DFT results

[DFT-PBEsol] Ti4CuBi2 (I4/mcm), (101) surface, 6.5 Å film: E_vac − EF = 3.9 eV
[r2SCAN+SOC] GeSiCSn (Pmm2), (100)-oriented surface, 16.2 Å thick film (remark: doubtful: it includes the strain energy of another functional's geometry): specific surface energy = 0.6 J/m²
[hybrid DFT (HSE06)] ScGa2AlO6 (C2/c): E_f = -2.7 eV/atom
[DFT-PBEsol] Ga7Te10 (R32), aluminum substituting for tellurium (AlTe) (site 1 of 5), 1/20 substitution: cell parameter a = 14.19 angstrom, unit cell dimension c = 17.43 angstrom, mean distance between the dopant and its 3 nearest neighbours = 2.533 angstrom, volume change per atom = -3.152 %
[HSE12] Ba2Zn, (110) slab, approximately 12 Å thick, with Hf on the outermost Ba sites: theoretical band gap Eg = 0.0 eV
[DFT-PBEsol] Ta3VMn4Co8 (Pm-3m): E_f = -0.1 eV/atom
[DFT (r2SCAN)] Ga5Al2As4Sb3 (P1), neutral antisite antimony on the aluminum sublattice (SbAl) (next to 3 As and 1 Sb), 42-atom simulation cell (remark: doubtful): M_tot per cell = 0.222 μ_B, highest spin moment of any atom = 0.036 μ_B
[DFT-PBEsol] NbWGe4 (C2/m): average DOS within approximately ±0.2 eV of the Fermi level = 0.288 states/eV per atom
[HSEsol] Ba5Au2Ga (I4/mcm), neutral gallium-site vacancy (VGa), 32-atom simulation cell: average DOS within approximately ±0.4 eV of the Fermi level = 0.866 states/eV per atom
[HISS] SnGe5Si8 (R3m), neutral interstitial germanium (Ge_i), 42-atom simulation cell: average DOS within approximately ±0.4 eV of the Fermi level = 0.091 states/eV per atom
[vdW-DF-cx] MnIr3 (Pm-3m), (111)-oriented surface, 8.7 Å thick film (remark: doubtful: it includes the strain energy of another functional's geometry): specific surface energy = 3.3 J/m²
[PET-OMat-S (machine-learned potential)] Y2PdAs2 (P63mc) (remark: without LO-TO splitting): top zone-centre optical mode = 221 1/cm
[DFT-PBEsol] URhGa (P-62m), neutral U interstitial, 27-atom cell, from the pure elements: formation energy E_f = 2.2 eV
[OFR2] V2AlC MAX phase (P63/mmc), Si substituting for C, 1 in 8 (remark: doubtful: it includes the strain energy of another functional's geometry): energy of substitution = 4.3 eV
[DFT (r2SCAN)] Ir3Sn7 (Im-3m), iron substituting for iridium (FeIr), 1/12 substitution: energy of substitution = 1.6 eV
[SevenNet-l3i5 (machine-learned potential)] Hf3RhCo2 (Cmmm): volume = 16 Å3/atom